Computed values

| formula | system | functional | remark | segregation energy from a substitutional site in bulk Ru (negative if bound) (most stable site) [eV] |
|---|---|---|---|---|
| molybdenum at the Σ7 (21-30)[0001] symmetric tilt grain boundary in hcp ruthenium | one segregated atom for every 0.61 nm² of boundary | RPBE | the same calculation in r2SCAN missed its lab check | -0.36 |